Task: estimate the r2SCAN meta-GGA result for K2TiS3 (C2/c).
Answer: formation energy from the elements -1.60 eV/atom